Calculated properties

[r2SCAN] trigonal GaTa3C2 (P-3m1): formation enthalpy = -0.55 eV/atom
[r2SCAN+U] monoclinic FeCuRbF7 (P21/c): net magnetic moment μ = 0.00 μB per atom
[r2SCAN+rVV10] tetragonal gadolinium fluorosulfide (P4/nmm): D_calc = 6.94 g/cm3, decomposition energy (negative if stable) = -49 meV per atom, atomisation energy per atom = 6.11 eV/atom; vs experiment: density = 6.85 g/cm³ (tetragonal PbFCl type, X-ray density)
[r2SCAN+rVV10 with independent particles and HSE06's gap] trigonal Sn2La4BrCl3 (P3m1), gap: HSE06, wavelength: 589, thickness: 500: polarization anisotropy of the absorption onset = 0.34 eV, linear absorption coefficient at a wavelength of 589 nm = 30.33 per μm, photovoltaic efficiency limit for an absorber thickness of 500 nm = 9.4 %, ε∞ (IPA) = 11.47